Computed values

Formula  Space group  System  Theory  Remark  E_f [eV]
ordered TiSi₀.₅Ge₀.₅  P2/m, monoclinic  neutral silicon-on-titanium antisite, +1.5% biaxial epitaxial strain on (001) (ordered-phase indexing), 24-atom simulation cell, elemental phases as reference  DFT (LDA)  doubtful: it includes the strain energy of another functional's geometry  1.58